Computed values

Ga5NP4 [I-4]; DFT-HSE06; computed band gap 2.34 eV